| Compound | System | Method | Remark | ΔE‡ for the hop into a neighboring Ta vacancy [eV] |
|---|---|---|---|---|
| Ta-site In in amorphous TaN | mean of the per-site values | PBEsol on r2SCAN geometries | not checked against measurements; a learned potential made the glass; other atoms move most in some hops; only 1 site gave a value; sites were chosen for an easy hop of the host's atom | 0.45 |